crystal	space group	method	calculated minimum direct band gap [eV]
Mg5Cd3Te8	P222	HSE06@PBE	2.472